H2CdO2 in P-3m1, #164, isolated sheet, 2 monolayers | rev-vdW-DF2 | ionisation energy 4.54 eV
ordered Hf0.5Zr0.5Se2 in P21/m, #11, isolated sheet, 2 monolayers | MS2 | ionisation energy 5.72 eV
AlGaPSb in R3m, #160, (11-20) surface, slab thickness = 8.3 Å | PBE | ionisation energy 5.00 eV
baddeleyite-type TaNO, (0 1 0) surface, slab thickness = 10.1 Å | PBE | ionisation energy 3.25 eV
MoS2, isolated sheet | PBEsol | ionisation energy 5.97 eV
AgInS2 in R-3m, (11-20) surface, 3.8 Å film | LDA | ionisation energy 6.63 eV
thortveitite-type In2Ge2O7 in C2/m, (110) surface, 5.3 Å film | HSE06@PBE (remark: doubtful: the step to a band edge, which was taken from another method's bands, may not hold here) | ionisation energy 8.82 eV
BiSbSeTe2, neutral tellurium-site vacancy (VTe) (site 3 of 4) in a sheet, supercell size: 20 atoms | r2SCAN (remark: doubtful) | ionisation energy 5.00 eV
Cd2SnTe3 in I4/mmm, #139, (1 0 0) surface, slab thickness = 4.4 Å | PBE | ionisation energy 5.06 eV
LuYSe2F2 in R-3m, #166, (11-20) surface, slab thickness = 8.1 Å | PBEsol | ionisation energy 5.31 eV
ordered GaSe0.5S0.5 in R3m, #160, isolated sheet, 2 monolayers | HSE06@PBE (remark: doubtful) | ionisation energy 5.88 eV
2H-GaSb, (11-20) surface, slab thickness = 10.8 Å | r2SCAN+D4 | ionisation energy 4.90 eV; vs measured: GaSb (F-43m): ionisation energy = 4.91 eV
Al8Te2Se3S3 in Cm, #8, isolated sheet, 2 monolayers | SCAN (remark: doubtful) | ionisation energy 5.39 eV
β-AlGaO3, (1 0 0) surface, slab thickness = 11.9 Å | r2SCAN | ionisation energy 7.43 eV
InGaZnO4 in R3m, (11-20) surface, 5.0 Å film | TPSS (remark: doubtful: the cells may differ in a second way, such as a distortion that only some of them made, so their differences needn't come from the stated change) | ionisation energy 5.76 eV
ordered Sn0.5Ge0.5Se in Pmc21, #26, isolated sheet, 2 monolayers | rVV10 (remark: doubtful) | ionisation energy 4.97 eV
NaCl-type BaO, (0 0 1) surface, slab thickness = 11.0 Å | r2SCAN | ionisation energy 3.17 eV; vs measured: BaO (Fm-3m): ionisation energy = 5 eV (photoemission threshold)
SnCd2O4, slab cut parallel to the (010) plane, approximately 10 Å thick, with Ge on the outermost Cd sites | PBE | ionisation energy 6.14 eV
LiAsSe2 in C2/m, #12, (1 1 0) surface, slab thickness = 5.4 Å | optB86b-vdW | ionisation energy 5.25 eV
GeSe2 in I-42d, #122, (1 1 0) surface, slab thickness = 12.9 Å | LDA | ionisation energy 6.09 eV
ZnSiN2 in R-3m, #166, (11-20) surface, slab thickness = 5.7 Å | PBE | ionisation energy 5.37 eV
Ga3PAs2 in Imm2, #44, (0 1 0) surface, slab thickness = 5.9 Å | HSE06@PBE | ionisation energy 5.54 eV
2H-SiC, (10-10) surface, 13.4-Å-thick slab passivated with hydrogen | PBE | ionisation energy 4.93 eV
TlKCl2 in P-3m1, #164, (10-10) surface, slab thickness = 15.0 Å | PBEsol | ionisation energy 6.09 eV